DFT results

| crystal | symmetry | system | method | remark | surface energy [J/m²] |
|---|---|---|---|---|---|
| (11-20)-oriented MgZnO2 surface | R3m | slab thickness = 9.8 Å | PBEsol | doubtful: it includes the strain energy of another functional's geometry | 1.4 |
| ZrGeSi | F222 | (110) surface, 4.4 Å film | PET-OMat-S (machine-learned potential) | - | 1.3 |